First-principles data

crystal & symmetry & system & theory & remark & result \\
\hline
Si₂Zr & Cmcm & freestanding 0.42-nm-diameter nanowire oriented along the [100] direction, 3 atoms per unit cell, composition ZrSi₂ & RPBE on rescaled r²SCAN geometries & another spin state competes & electronic density of states at the Fermi energy, N(EF) 0.753 states/(eV atom) \\
wurtzite CdS & P6₃mc & vanadium-for-Cd substitution & r²SCAN+rVV10 & - & unpaired-spin count for q = +2 1; unpaired-spin count for q = +1 2; unpaired-spin count for q = 0 3; μ_V in the PAW sphere at defect charge state q = +2 1.07 Bohr magnetons; μ_V in the PAW sphere at defect charge state q = +1 1.84 Bohr magnetons; μ_V in the PAW sphere at defect charge state q = 0 2.46 Bohr magnetons \\
AlTi & P4/mmm & Heᵢ, helium pressure of 1 bar, provided no compound is formed & RPBE on rescaled r²SCAN geometries & not checked against measurements; run without spin, though r2SCAN would give the crystal moments & log10 of the helium solubility (atoms per host atom) at 100 °C -54.9; log10 of the helium solubility (atoms per host atom) at 400 °C -33.2; log10 of the helium solubility (atoms per host atom) at 800 °C -23.1 \\
zinc-blende ZnS(110) with 1 ML of H₂S (one per surface Zn), one-third dissociated into SH and H & - & band of the Si-S stretch of SH bonded to Si and Zn (one mode per cell) at the reacting site after the step S-H* + SiMe3(NMe2) → S-SiMe3* + HNMe2, slab model with a cell area of 1.2 nm² & rev-vdW-DF2 & the product may have lower forms & average interatomic distance in the bonds that stretch 2.228 Å \\
perovskite CaTiO₃:K,Ta with 1 K_Ca and 1 Ta_Ti per 8 formula units & - & space group P1, single quasi-random configuration, relaxed stress-free cell, referred to pseudocubic axes a ≤ b ≤ c & PBEsol & the same calculation in PBEsol on the r2SCAN+rVV10 structure missed its lab check & electronic dielectric constant along a 6.07; high-frequency relative permittivity ε∞ in the b direction 5.96; high-frequency dielectric constant along c 5.98 \\
gaseous FeCpMe(CO)2 & - & name: dicarbonyl(cyclopentadienyl)(methyl)iron & ωB97M-V//ωB97X-D3(BJ) & - & E(cation, optimized) − E(cation, neutral geometry) -0.31 eV \\
LaCl3(10-10) & - & reaction La(NMe2)* + Cl* + HNMe2(g) → La(NMe2)2* + HCl(g) at a top La atom (originally bonded to 8 Cl), 1.96 nm² cell & HSE06-D3(BJ)//r²SCAN+rVV10 & not checked against measurements & energy of reaction for ligand uptake 1.58 eV \\
amorphous In-Ga-Zn-O (In:Ga:Zn = 1:3:2) & - & O atom (bonded to 1 In, 1 Ga and 1 Zn; 3.77 Å from the defect) at an O vacancy with one H 2.5 Å away (charge -1; as H on metal; the missing O was bonded to 2 In, 1 Ga and 1 Zn; the metals nearest to the vacant site are In at 1.8 Å, In at 1.9 Å, Ga at 2.3 Å, Zn at 2.5 Å and Zn at 3.7 Å) & LAK on r²SCAN geometries & such values missed their lab check; a learned potential made the glass; metals trap two of the electrons, and in HSE06 such forms are almost never as stable as charge +1 & nuclear quadrupole coupling constant C_Q of ¹⁷O 4.90 MHz \\
hydrolysis of the Si–O bond in SiF₃-OTi(OH)₃ (titanium silicate cluster model) by water in aqueous solution & - & associative mechanism, in pure water, 3 extra water molecules treated explicitly & ωB97M-V/C-PCM//B3LYP-D4 & this method missed its lab check; the change with temperature is unreliable; the vibrations don't confirm a saddle; the metal has fewer neighbors than in many solids, so may react far more easily than its film; the metal may hold too few waters; forms with a further bridge, which can be much lower, were left out & log10 k (Eyring, per bond, k in s⁻¹, 80 °C, pure water) 4.8; log10 k (Eyring, per bond, k in s⁻¹, 160 °C, pure water) 4.4 \\
Si self-diffusion along the Σ19 (331)[1-10] symmetric tilt grain boundary in diamond-cubic Si & - & charge state 0 & DD-PBE0 & not checked against measurements & energy barrier for migration of silicon self-interstitials parallel to [11̄0] 0.25 eV; energy barrier for migration of silicon self-interstitials parallel to [116̄] 1.31 eV \\
hydroxyl-covered monoclinic HfO₂(001) with a bridging OH density of 7.6 × 10¹⁴ cm⁻² & - & surface O atom (bonded to 2 Hf, and to C of the adsorbate; accepting an H bond from O; 0.1 Å below the adsorbate-free surface's top heavy atom) beside intact adsorbed hexafluoroacetylacetone (enol), surface concentration Γ = 0.95 nm⁻² & PBEsol ΔSCF on r²SCAN+rVV10 geometries & its lab check passed, but had no case like this; at best metastable, as a reacted form is lower & EB(O 1s) (adsorbate-free surface E_vac = 0, calibrated to one experimental line) 537.09 eV; O 1s binding energy shift relative to the substrate peak 1.69 eV \\
SrF₂(111) surface & - & reaction Sr(OiPr)2* → Sr vacancy + Sr(OiPr)2(g) at a top Sr atom (originally bonded to 7 F), in-plane supercell area: 1.29 nm2 & rev-vdW-DF2//r²SCAN+rVV10 & not checked against measurements & etch product desorption energy 6.19 eV \\
CdSe & P6₃mc & Ag replacing Cd at the I2 fault, (0001) plane,, charge state -1 & r²SCAN (VASP) & - & Q_Bader(Ag), site nearest the fault plane 0.3 e; minimum Ag–Se separation for the site nearest the fault plane 2.642 Å; off-site shift Δr(Ag) at the site closest to the fault 0.02 Å; Bader charge on Ag in the bulk-like region far from the fault 0.3 e; shortest Ag–Se bond length far from the fault 2.644 Å; off-center displacement of Ag far from the fault 0.03 Å \\
ordered Hf₀.₅Zr₀.₅O₂ & Pc & Y_Hf, spin-1/2 center of approximate C1 symmetry in the 0 charge state, polar o-phase, Hf and Zr ordered on alternate (001) planes & DD-PBE0 on HSE06 geometries & a lower, rearranged state exists; the defect's images may have set the spin's place & summed spin population Σρ(Hf) -0.03 electrons; summed spin population Σρ(O) 1.04 electrons; summed spin population Σρ(Y) 0.00 electrons; summed spin population Σρ(Zr) -0.01 electrons \\
polar orthorhombic Hf₀.₅Zr₀.₅O₂ (space group Pca2_1) with 6.25% of the cations replaced by Sc and 6.25% by P & - & 0 GPa, Hf₁₄Zr₁₄Sc₂P₂O₆₄ quasirandom supercell, single configuration & PBEsol & - & average low-frequency dielectric constant at constant strain 25.0; static dielectric constant for E ∥ a (long axis), clamped cell 22.6; b-axis static k value at fixed strain 25.4; low-frequency dielectric constant along [001], the polar axis, at constant strain 27.1 \\
Ni & Fm3̄m & close-packed B-type step (triangular microfacet) on the (111) surface, non-reconstructed (775) vicinal slab, 1 ML step height, 13.4 Å terrace width & RPBE on rescaled PBEsol geometries & such dipoles came out smaller than the few measured ones & electric dipole moment of one repeat length of step (positive for work function change ΔΦ < 0) 0.153 D \\